Calculated properties

At the r2SCAN level, Ga2O3 (R3m) shows a lowest optical phonon at the zone centre (negative if imaginary) of 130.1 cm⁻¹, a mean lattice thermal conductivity at 300 K of 7.692 W/(m K), a lattice thermal conductivity across the c axis at 300 K of 7.718 W/(m K) and a mean lattice thermal conductivity at 300 K with a single isotope of each element of 7.728 W/(m K). Measurements on Ga2O3 (β, C2/m) find a thermal conductivity of 21 W/(m K).